Calculations on a pair made of a Mg-for-Si substitution and a Ga-for-Si substitution (Mg(Si)–Ga(Si)) in 4H-SiC (P63mc, no. 186) (4H polytype, charge -1, spin 1, on the hexagonal site of Si and the quasi-cubic site of Si, about C1 symmetry, nucleus: C with 3 Si at 1.85 to 1.87 Å and 1 Mg at 2.16 Å, 3.53 Å from the atom with the most spin) with HSE06 hybrid DFT (remark: the ground state is unsure) yield a ¹³C hyperfine tensor eigenvalue with the smallest absolute value of -2.56 MHz, a principal ¹³C hyperfine coupling constant of intermediate magnitude of -3.17 MHz, a largest-magnitude principal value of the ¹³C hyperfine tensor of 71.7 MHz and a part of the ¹³C hyperfine constant a_iso due to core-electron spin polarization of -28.8 MHz.